{"compound": "In12P6As3Bi2Sb", "space_group": "P1", "method": "PBEsol", "mean interatomic distance between bismuth and its 4 nearest neighbouring atoms [Å]": 2.825}
{"compound": "Na2Ag4NbBiTe8", "space_group": "Amm2", "method": "PBEsol", "mean interatomic distance between bismuth and its 4 nearest neighbouring atoms [Å]": 2.863}
{"compound": "CdBiO2Br", "space_group": "P21/m", "method": "PBEsol", "mean interatomic distance between bismuth and its 4 nearest neighbouring atoms [Å]": 2.226}
{"compound": "Ni4BiAs3P4", "space_group": "P1", "method": "PBEsol", "mean interatomic distance between bismuth and its 4 nearest neighbouring atoms [Å]": 2.549}